{"compound": "MgCdIn", "space_group": "I4₁/amd, No. 141", "method": "DFT (r2SCAN)", "net moment [μB per atom]": 0.0}